Calculated properties

With r²SCAN ΔSCF, we obtain for an In atom (neighbours O at 2.07, 2.14, 2.17 and 2.30 Å; H at 1.82 Å; nearest metal Ga at 2.96 Å; 1.82 Å from the defect) at an O vacancy holding one H (charge +1; as H on metal; the missing O was bonded to 2 In and 1 Ga; nearest metals In at 2.1 Å, In at 2.2 Å, Ga at 2.9 Å, Zn at 3.8 Å and Zn at 4.1 Å) in amorphous InGaZnO4 of low density (5.53 g/cm³) (remark: not checked against measurements; a learned potential made the glass; without the cell's charged background, about 0.2 eV higher per unit of positive charge) an In 3d chemical shift in binding energy, referenced to the average of all In sites in the defect-free film of 0.57 eV.